## In8P3Sb5 in P4mm
HSE06 results
electronic DOS in a window of about ±0.4 eV centered on the Fermi energy: 0.332 states/eV per atom

## cubic BaFeO3 in No. 221, Cu incorporated on the Fe sublattice, 1 in every 7 substituted
PBEsol results
electronic DOS in a window of about ±0.4 eV centered on the Fermi energy: 0.182 states/eV per atom
degree of spin polarisation around E_F: -11.90 %
total spin moment per cell: 21 Bohr magnetons
largest on-site spin moment: 2.609 Bohr magnetons

## rhombohedral Ca3Mg7Zn2 in No. 166
LDA results
electronic DOS in a window of about ±0.4 eV centered on the Fermi energy: 0.607 states/eV per atom

## WRu12 in Im-3
PBEsol results
electronic DOS in a window of about ±0.4 eV centered on the Fermi energy: 1.115 states/eV per atom

## monoclinic Ti5Ir6Zn in No. 12, neutral antisite Zn on the Ti sublattice (site 3 of 3), 24 atoms/cell
r²SCAN+D3(BJ) results
electronic DOS in a window of about ±0.4 eV centered on the Fermi energy: 0.481 states/eV per atom

## monoclinic Ca2La2Ir in No. 10, Pt incorporated on the Ir sublattice, 1 in every 6 substituted
LDA results
electronic DOS in a window of about ±0.4 eV centered on the Fermi energy: 1.027 states/eV per atom

## tetragonal Ca2Ag in No. 140
PBEsol results
electronic DOS in a window of about ±0.4 eV centered on the Fermi energy: 0.782 states/eV per atom

## hexagonal Ca3CoIn3Sn2 in No. 189
r2SCAN results
electronic DOS in a window of about ±0.4 eV centered on the Fermi energy: 0.484 states/eV per atom

## tetragonal Y2RuFeSi2 in No. 115, Ga incorporated on the Si sublattice, 1 in every 8 substituted
r2SCAN results
electronic DOS in a window of about ±0.4 eV centered on the Fermi energy: 0.700 states/eV per atom

## Ta3W2Mo3 in R-3m, neutral Ta vacancy, 32-atom cell
r2SCAN results
electronic DOS in a window of about ±0.4 eV centered on the Fermi energy: 0.656 states/eV per atom

## monoclinic Ta2TiNb3Pt2 in No. 5
HSE06 results
electronic DOS in a window of about ±0.4 eV centered on the Fermi energy: 0.545 states/eV per atom

## tetragonal La3RuTe2 in No. 139, Ba incorporated on the La sublattice (6-fold site), 1 in every 15 substituted
WC results
electronic DOS in a window of about ±0.4 eV centered on the Fermi energy: 0.524 states/eV per atom

## IrGe4 in P3121, Na substituting for Ge (site 2 of 3), 1 in 24
r2SCAN results
electronic DOS in a window of about ±0.4 eV centered on the Fermi energy: 0.270 states/eV per atom

## BaSr4Zn in P4/mmm
HSE06 results
electronic DOS in a window of about ±0.4 eV centered on the Fermi energy: 1.020 states/eV per atom

## fluorite-type AmO2
PBEsol+SOC results
remark: doubtful
electronic DOS in a window of about ±0.4 eV centered on the Fermi energy: 0.919 states/eV per atom

## hexagonal V2NAs in No. 194
LDA (VWN) results
electronic DOS in a window of about ±0.4 eV centered on the Fermi energy: 0.792 states/eV per atom

## tetragonal MnAgAl2 in No. 123
HISS results
electronic DOS in a window of about ±0.4 eV centered on the Fermi energy: 0.229 states/eV per atom
degree of spin polarisation around E_F: -1.99 %
largest on-site spin moment: 3.735 Bohr magnetons

## Fe3Si in Fm-3m, Mn substituting for Fe (next to 4 Fe and 4 Si), 16.7% Mn
HSE06 results
remark: doubtful: the cells may differ in a second way, such as a distortion that only some of them made, so their differences needn't come from the stated change
electronic DOS in a window of about ±0.4 eV centered on the Fermi energy: 0.290 states/eV per atom
degree of spin polarisation around E_F: -19.85 %
total spin moment per cell: 17.54 Bohr magnetons

## tetragonal MnNi5Sb in No. 123
PBEsol results
electronic DOS in a window of about ±0.4 eV centered on the Fermi energy: 0.923 states/eV per atom
degree of spin polarisation around E_F: 26.52 %
largest on-site spin moment: 3.140 Bohr magnetons

## trigonal Y3IrAl3SnGe in No. 143, neutral Al monovacancy, 27 atoms/cell
rev-vdW-DF2 results
electronic DOS in a window of about ±0.4 eV centered on the Fermi energy: 0.356 states/eV per atom

## NbRhNi2 in P4/mmm
HSE06 results
electronic DOS in a window of about ±0.4 eV centered on the Fermi energy: 0.381 states/eV per atom

## monoclinic Hf2TiInC in No. 10
r²SCAN+SOC results
electronic DOS in a window of about ±0.4 eV centered on the Fermi energy: 0.635 states/eV per atom

## Ca6NiAs2 in P-62m, neutral Ni-on-As antisite, 27-atom cell
HSE06 results
electronic DOS in a window of about ±0.4 eV centered on the Fermi energy: 0.387 states/eV per atom

## monoclinic Ag2Al in No. 10, Hg incorporated on the Ag sublattice (next to 10 Ag and 2 Al), 1 in every 16 substituted
r2SCAN results
electronic DOS in a window of about ±0.4 eV centered on the Fermi energy: 0.241 states/eV per atom